crystal; space group; case; method; result; lab value
Sb₂Se₃; No. 62; -; LDA; mean electron mass 0.16 m_e; electron mass 2.2 m_e
Ir₃Te₄Se₄; No. 2; neutral antisite Ir on the Te sublattice (Ir_Te) (site 2 of 2), 33-atom cell; PBEsol; density of states within about 0.4 eV of the Fermi level 0.397 states/eV per atom; -
ordered Ga₀.₅Al₀.₅P; No. 160; neutral vacant P site (Va_P) (next to 3 Al and 1 Ga), 28-atom cell; MS2; "net spin moment of the cell 1 μB; largest spin moment on one atom 0.166 μB"; -
MoTi₅N₆; No. 12; -; PET-OMat-S (machine-learned potential); bulk modulus 269 GPa; -